| compound | system | theory | remark | sample-to-sample standard deviation of the lowest-energy-site formation energy, charge state +2 [eV] |
|---|---|---|---|---|
| an O vacancy in amorphous Ga-Zn oxide (Ga:Zn = 5:1) | Fermi level at the conduction band minimum, against ½O2 | HISS | a learned potential made the glass; not checked against measurements | 0.25 |